Computed values

CsH<sub>3</sub>SSe (space group Cm) by HSE06 -> volume 27.5 Å³/atom
AgMgPS<sub>4</sub> (space group Pna2<sub>1</sub>) by r2SCAN+rVV10 -> volume 21.5 Å³/atom
Ag11V4O16 (space group P-1) by r2SCAN -> volume 14.7 Å³/atom
AlCu<sub>2</sub>Ni (space group P4/mmm) by r2SCAN -> volume 11.6 Å³/atom
Mg<sub>2</sub>N<sub>4</sub>SiSn (space group I-42m) by r2SCAN -> volume 12.1 Å³/atom
CuIn<sub>2</sub>Na<sub>3</sub>S<sub>8</sub>Sc<sub>2</sub> (space group P2/m) by r2SCAN+rVV10 -> volume 19.8 Å³/atom
Si2O3Se (space group Cm) by r2SCAN+rVV10 -> volume 18.0 Å³/atom
Al<sub>2</sub>Be<sub>11</sub>P<sub>24</sub>Si<sub>11</sub> (space group P1) by LAK -> volume 17.2 Å³/atom